First-principles data

Al4Pd5Hf in P4/mmm was studied in PBEsol, where its minimum optical phonon frequency ω_min at the Γ point (imaginary modes negative) equals 58.66 cm^-1.
Within r2SCAN, a sheet of MgCl2 (-0.5% biaxial strain in its plane) is found to have a minimum optical phonon frequency ω_min at the Γ point (imaginary modes negative) of 157.5 cm^-1.
B5PAs3Sb in R3m was studied in PBEsol, where its minimum optical phonon frequency ω_min at the Γ point (imaginary modes negative) equals 81.84 cm^-1.
Within HSE06, RhTa5 in Cmmm is found to have a minimum optical phonon frequency ω_min at the Γ point (imaginary modes negative) of 102.5 cm^-1.
Within SevenNet-l3i5 (machine-learned potential), IrCo3Au4Te8 in R-3m is found to have a minimum optical phonon frequency ω_min at the Γ point (imaginary modes negative) of -40.06 cm^-1.
Ni2Pd2Co3Mn in P-4m2 was studied in r2SCAN, where its minimum optical phonon frequency ω_min at the Γ point (imaginary modes negative) equals 119.8 cm^-1.
Within PBEsol, Ag2Nb in Immm is found to have a minimum optical phonon frequency ω_min at the Γ point (imaginary modes negative) of 91.63 cm^-1.
Within PBEsol, Cu3Pt2Ni in Pmmm is found to have a minimum optical phonon frequency ω_min at the Γ point (imaginary modes negative) of 64.66 cm^-1.
MoTi3Si2 in P-3m1 was studied in PET-OMat-S (machine-learned potential), where its minimum optical phonon frequency ω_min at the Γ point (imaginary modes negative) equals 152.4 cm^-1.
Within MACE-MPA-0 (machine-learned potential), Bi2Hg4LiCs in P3m1 is found to have a minimum optical phonon frequency ω_min at the Γ point (imaginary modes negative) of 13.69 cm^-1.
C5H5FIN in P21/m was studied in PET-MAD-S 1.6+D3(BJ) (machine-learned potential) (remark: doubtful: it relaxed to a cell whose proportions differ from the given one's by over 8%), where its minimum optical phonon frequency ω_min at the Γ point (imaginary modes negative) equals 28.39 cm^-1.
InGaAs2 in P3m1 was studied in vdW-DF2, where its minimum optical phonon frequency ω_min at the Γ point (imaginary modes negative) equals 42.83 cm^-1.